Computed values

| Crystal | Symmetry | System | Theory | Remark | Result | measured |
|---|---|---|---|---|---|---|
| Zn2SnCdTe4 | I-4, tetragonal | - | LDA | doubtful: it includes the strain energy of another functional's geometry | E_form -0.19 eV atom⁻¹ | - |
| Li4RbCsAsP | Pmm2, orthorhombic | - | LDA | - | lowest q = 0 optical phonon frequency ν_opt (minus sign if imaginary) 43.98 cm⁻¹ | - |
| CuNiCaSi2 | I-4m2, tetragonal | - | HSE06 | - | E_form -0.47 eV atom⁻¹ | - |
| Ge3C | R3m, rhombohedral | - | HSE06 | doubtful: it includes the strain energy of another functional's geometry | E_form 0.60 eV atom⁻¹ | - |
| SiO2 | Pnma, orthorhombic | - | HSE06 | - | calculated E_gap 8.13 eV | SiO2 (amorphous, fused silica): band gap = 9.0 eV (298 K) |
| Ag2KPS4 | I-42m, tetragonal | - | WC | - | E_form -0.54 eV atom⁻¹ | - |
| In2B5P3As4 | R3m, rhombohedral | - | PBEsol | - | E_form 0.02 eV atom⁻¹ | - |
| Al3B2P5 | R3m, rhombohedral | - | PBE0+SOC | - | calculated E_g^dir 2.877 eV | - |
| Nb3As | Pm-3n, cubic | - | r²SCAN | - | lowest q = 0 optical phonon frequency ν_opt (minus sign if imaginary) 132.0 cm⁻¹ | - |
| Ga3AlSb4 | Amm2 | - | r²SCAN | - | V/N 29.0 A^3/atom | - |
| zinc-blende HgS | - | +2.4% shear deformation between [110] and [001] | PBEsol | - | lowest q = 0 optical phonon frequency ν_opt (minus sign if imaginary) 169.9 cm⁻¹; directionally averaged lattice thermal conductivity κ_L at 300 K 1.635 W m-1 K-1; directionally averaged lattice thermal conductivity at 300 K without isotope scattering 1.639 W m-1 K-1 | - |
| SnCd2O4 | C2/m, monoclinic | - | r²SCAN | - | reciprocal of the direction-averaged inverse hole effective mass 1.536 m_0; energy relative to the Pbam phase 86.65 meV atom⁻¹ | - |
| Ni2W | Immm, orthorhombic | - | r²SCAN | - | N(E) within ~0.2 eV of E_F 0.567 states/eV per atom; mean carrier speed at the Fermi energy 4.356 10⁵ m/s; Hill-averaged shear modulus G_H 110.1 GPa; Young's modulus (Voigt–Reuss–Hill average) 291.3 GPa; Poisson's ratio (Voigt–Reuss–Hill average) 0.323; longitudinal wave speed c_L in a polycrystal 5.537 km/s | - |
| CuCo2Nb | Fm-3m, cubic | -0.75% biaxial strain parallel to (001) | HSE06 | without LO-TO splitting | highest-frequency Γ mode without LO–TO splitting 259 cm⁻¹ | - |
| ScYC | P2/m, monoclinic | uniaxial strain ε = +1.6% along [010] | PBEsol | - | N(E) within ~0.2 eV of E_F 0.930 states/eV per atom; E_strain 2.357 meV atom⁻¹; uniaxial stress σ (positive in tension) 2.158 GPa | - |
| CdBaO2 | R-3m, rhombohedral | - | HSE06 | - | calculated E_gap 2.94 eV | - |